Simulation summary

ZrO2(-111) (monoclinic, clean surface), surface Zr atom (bonded to H and 6 O; 1.3 Å below the adsorbate-free surface's top heavy atom) beside reacted SiHMe3 (split into C3H9Si (on O) and H (on Zr)), 0.75 nm⁻² coverage by r2SCAN ΔSCF on r2SCAN+rVV10 geometries (remark: its lab check passed, but had no case like this; other products may be lower; less sure for a transition metal in a compound) => Zr 3d5/2 binding energy shift relative to the substrate peak -0.31 eV, initial-state contribution to the Zr 3d5/2 core-level shift relative to the substrate peak -0.27 eV, final-state contribution to the Zr 3d5/2 core-level shift relative to the substrate peak -0.04 eV
hydroxylated monoclinic HfO2(-111) surface (2.3 terminal OH/nm², 2.3 bridging OH/nm²), Zr atom (in Cl3Zr; bonded to 3 Cl, and to 3 O of the surface) of reacted ZrCl4 (split into Cl3Zr (on Hf and O) and Cl (on Hf)), 0.76 nm⁻² coverage by r2SCAN ΔSCF on r2SCAN+rVV10 geometries (remark: not checked against measurements; other products may be lower; less sure for a transition metal in a compound) => Zr 3d5/2 binding energy shift relative to Zr bonded to 4 Cl in gas-phase ZrCl4 -2.16 eV, Zr 3d5/2 BE shift, initial-state part (reference: Zr bonded to 4 Cl in gas-phase ZrCl4) -0.94 eV, electronic relaxation part of the zirconium 3d5/2 XPS shift, referenced to Zr attached to 4 Cl in ZrCl4 vapour -1.22 eV
amorphous SiO2 bearing 4.1 OH groups per square nanometer, Zr atom (in Cl2Zr; bonded to 2 Cl, and to 2 O of the surface) of the adsorbed product of the step O-H* + O-ZrCl3* → (O)2ZrCl2* + HCl (earlier: ZrCl4 binds at O-H and loses Cl as HCl), 0.69 nm⁻² coverage by r2SCAN ΔSCF on r2SCAN+rVV10 geometries (remark: not checked against measurements; one small patch, and a learned potential made the glass; the surface is metastable, as it has a lower form; the product may have lower forms; less sure for a transition metal in a compound) => Zr 3d5/2 binding energy shift relative to Zr bonded to 4 Cl in gas-phase ZrCl4 -0.78 eV, Zr 3d5/2 BE shift, initial-state part (reference: Zr bonded to 4 Cl in gas-phase ZrCl4) -0.40 eV, electronic relaxation part of the zirconium 3d5/2 XPS shift, referenced to Zr attached to 4 Cl in ZrCl4 vapour -0.38 eV
clean TiN(100), Zr atom (bonded to 3 N and 5 C, and to N of the surface) of intact adsorbed ZrCp(NMe2)3, 0.86 nm⁻² coverage by r2SCAN ΔSCF on r2SCAN+rVV10 geometries (remark: not checked against measurements; less sure for a transition metal in a compound) => core-level Zr 3d5/2 binding-energy shift (relative to Zr bonded to 3 N and 5 C in gaseous ZrCp(NMe2)3, after adding the adsorbate-free surface's work function) -1.90 eV, initial-state part of the Zr 3d5/2 shift (relative to Zr bonded to 3 N and 5 C in gaseous ZrCp(NMe2)3, after adding the adsorbate-free surface's work function) 1.24 eV, final-state (screening) part of the Zr 3d5/2 shift (relative to Zr bonded to 3 N and 5 C in gaseous ZrCp(NMe2)3, after adding the adsorbate-free surface's work function) -3.14 eV